First-principles data

Compound; Space group; System; Method; Remark; Result
LaErAg2Si2; P-3m1; -; PET-OMat-S (machine-learned potential); -; "elastic modulus C44 46.19 GPa; polycrystalline Poisson's ratio ν (Hill average) 0.266; aggregate compressional wave velocity VP 4.357 km/s; shear sound speed (polycrystalline) 2.459 km/s; Debye temperature from elastic wave velocities 291.2 K"
C4F6; R-3m, No. 166; at 1.5 GPa; HSE06+D3; -; ΔV/V0 -11.26 %
Cd2ZnS2Se; P3m1; at 3 GPa; DFT (PBEsol); without LO-TO splitting; highest phonon wavenumber at q = 0 (without LO–TO splitting) 320 cm⁻¹
Cu12Sn3Sb; Fmm2, No. 42; -; r2SCAN meta-GGA; doubtful: it includes the strain energy of another functional's geometry; enthalpy of formation 0.0 eV atom⁻¹